Calculated properties

* gaseous Ga(O2CH)3, name: tris(formato)gallium: G0W0@ωB97X-D3(BJ)//ωB97X-D3(BJ) (remark: not checked against measurements) binding energy of occupied level 14 counted down from the HOMO, degenerate levels counted once 31.2 eV, binding energy of occupied level 15 counted down from the HOMO, degenerate levels counted once 34.5 eV
* gaseous tBuNHNH2, name: tert-butylhydrazine: G0W0@ωB97X-D3(BJ)//ωB97X-D3(BJ) (remark: not checked against measurements) binding energy of occupied level 14 counted down from the HOMO, degenerate levels counted once 22.2 eV, binding energy of occupied level 15 counted down from the HOMO, degenerate levels counted once 23.4 eV, binding energy of occupied level 16 counted down from the HOMO, degenerate levels counted once 25.9 eV, binding energy of occupied level 17 counted down from the HOMO, degenerate levels counted once 29.8 eV
* gaseous SiCl2(NMe3), name: dichloro(trimethylamine)silicon: G0W0@ωB97X-D3(BJ)//ωB97X-D3(BJ) (remark: not checked against measurements) binding energy of occupied level 14 counted down from the HOMO, degenerate levels counted once 21.2 eV, binding energy of occupied level 15 counted down from the HOMO, degenerate levels counted once 24.0 eV, binding energy of occupied level 16 counted down from the HOMO, degenerate levels counted once 24.1 eV, binding energy of occupied level 17 counted down from the HOMO, degenerate levels counted once 24.5 eV, binding energy of occupied level 18 counted down from the HOMO, degenerate levels counted once 30.2 eV
* gaseous Sn(O2CH)2, name: bis(formato)tin: G0W0@ωB97X-D3(BJ)//ωB97X-D3(BJ) (remark: not checked against measurements) binding energy of occupied level 14 counted down from the HOMO, degenerate levels counted once 33.8 eV
* gaseous In(tBu)3, name: tris(tert-butyl)indium: G0W0@ωB97X-D3(BJ)//ωB97X-D3(BJ) (remark: not checked against measurements) binding energy of occupied level 14 counted down from the HOMO, degenerate levels counted once 23.3 eV, binding energy of occupied level 15 counted down from the HOMO, degenerate levels counted once 24.9 eV
* gaseous ZnPh2, name: diphenylzinc: G0W0@ωB97X-D3(BJ)//ωB97X-D3(BJ) (remark: not checked against measurements) binding energy of occupied level 14 counted down from the HOMO, degenerate levels counted once 17.0 eV, binding energy of occupied level 15 counted down from the HOMO, degenerate levels counted once 17.2 eV, binding energy of occupied level 16 counted down from the HOMO, degenerate levels counted once 19.2 eV, binding energy of occupied level 17 counted down from the HOMO, degenerate levels counted once 19.3 eV, binding energy of occupied level 18 counted down from the HOMO, degenerate levels counted once 23.2 eV, binding energy of occupied level 19 counted down from the HOMO, degenerate levels counted once 26.1 eV
* gaseous c-C4F8, name: octafluorocyclobutane: G0W0@ωB97X-D3(BJ)//ωB97X-D3(BJ) (remark: not checked against measurements) binding energy of occupied level 14 counted down from the HOMO, degenerate levels counted once 28.9 eV, binding energy of occupied level 15 counted down from the HOMO, degenerate levels counted once 39.0 eV, binding energy of occupied level 17 counted down from the HOMO, degenerate levels counted once 40.6 eV
* gaseous SnMe3(CF3), name: trimethyl(trifluoromethyl)tin: G0W0@ωB97X-D3(BJ)//ωB97X-D3(BJ) (remark: not checked against measurements) binding energy of occupied level 14 counted down from the HOMO, degenerate levels counted once 22.6 eV, binding energy of occupied level 15 counted down from the HOMO, degenerate levels counted once 22.9 eV, binding energy of occupied level 16 counted down from the HOMO, degenerate levels counted once 37.4 eV, binding energy of occupied level 17 counted down from the HOMO, degenerate levels counted once 39.7 eV
* gaseous [AlI3]2, name: aluminium triiodide dimer: G0W0@ωB97X-D3(BJ)//ωB97X-D3(BJ) (remark: not checked against measurements) binding energy of occupied level 14 counted down from the HOMO, degenerate levels counted once 22.8 eV
* gaseous GaEtCl2, name: dichloro(ethyl)gallium: G0W0@ωB97X-D3(BJ)//ωB97X-D3(BJ) (remark: not checked against measurements) binding energy of occupied level 14 counted down from the HOMO, degenerate levels counted once 27.3 eV, binding energy of occupied level 15 counted down from the HOMO, degenerate levels counted once 27.3 eV